Compound  Symmetry  Method  V/N [Å³/atom]
RuIn₃  P4₂/mnm, tetragonal  PBEsol  22.0